First-principles data

Calculations on Ba₃PdSi₅ (space group No. 189) with r2SCAN+rVV10 yield a density of 4.83 g/cm³, an energy above competing phases of -37 meV/atom, a cohesive energy of 4.55 eV/atom and a states at Fermi level of 0.36 per eV per atom. With HSE06, on the structure from r2SCAN+rVV10, we obtain for Mo₃Te₂Se₄ (space group No. 8) an electronic permittivity in HSE06 of 13.27. With vdW-DF3-opt2, we obtain for SnTe₂ (tin ditelluride) (space group No. 164) a volume of 31.1 Å³/atom. With HSE06, we obtain for KBa₂SnBiH₂(CN₂) (space group No. 156) a calculated least direct gap of 1.41 eV.